| crystal | symmetry | system | method | result |
|---|---|---|---|---|
| tetragonal Ti₂VCu | P4₂/mmc, tetragonal | lattice parameters set to Ti₂VAu values | r2SCAN+SOC | density of states N(E) averaged over approximately E_F ± 0.2 eV 0.941 states/eV per atom |
| tetragonal HfScIn | P4/nmm, tetragonal | - | r2SCAN | density of states N(E) averaged over approximately E_F ± 0.2 eV 0.846 states/eV per atom |
| rhombohedral PdTe | R3m, rhombohedral | - | HSE06 | density of states N(E) averaged over approximately E_F ± 0.2 eV 0.365 states/eV per atom |
| trigonal Ca₂YS₃ | P3̄m1, trigonal | - | HSE06 | density of states N(E) averaged over approximately E_F ± 0.2 eV 0.199 states/eV per atom |
| trigonal PdCo₂InSb | P3m1, trigonal | - | LDA | density of states N(E) averaged over approximately E_F ± 0.2 eV 0.735 states/eV per atom |
| L12 VIr₃ | - | under 3 GPa | BEEF-vdW | density of states N(E) averaged over approximately E_F ± 0.2 eV 0.571 states/eV per atom; average electron speed at the Fermi level 4.623 10⁵ m/s |
| monoclinic VAu | P2₁/m, monoclinic | - | HSE12+SOC | density of states N(E) averaged over approximately E_F ± 0.2 eV 0.406 states/eV per atom; average electron speed at the Fermi level 5.129 10⁵ m/s |
| rhombohedral Ni₄SeTe₃ | R3m, rhombohedral | - | r2SCAN | density of states N(E) averaged over approximately E_F ± 0.2 eV 0.887 states/eV per atom |
| MnP-type PtSi | - | - | r2SCAN | density of states N(E) averaged over approximately E_F ± 0.2 eV 0.228 states/eV per atom |
| cubic Ti₆PdIn | Pm3̄, cubic | - | r2SCAN+SOC | density of states N(E) averaged over approximately E_F ± 0.2 eV 1.138 states/eV per atom |
| trigonal Ca₃Cd₂ | P3̄m1, trigonal | lattice parameters set to Ca₃Ag₂ values | PBEsol | density of states N(E) averaged over approximately E_F ± 0.2 eV 0.703 states/eV per atom; Drude plasma energy ħω_p averaged over directions 2.391 eV; intraband plasma frequency ω_p (E ∥ ab) 2.141 eV; Drude plasma energy ħω_p along the c axis 2.826 eV; ρ × λ (directional average) 32.62 10⁻¹⁶ Ω m²; in-plane ρ_0 × λ (⊥ c) 37.80 10⁻¹⁶ Ω m² |
| MoTiSiGe3 | C2 | - | PBEsol | density of states N(E) averaged over approximately E_F ± 0.2 eV 0.497 states/eV per atom; polycrystalline shear modulus in the Voigt-Reuss-Hill approximation 99.50 GPa; Hill Young's modulus E_H 246.0 GPa; Poisson's ratio ν_H in the Hill approximation 0.236; v_L (polycrystal) 6.279 km s⁻¹; isotropic aggregate V_S 3.689 km s⁻¹ |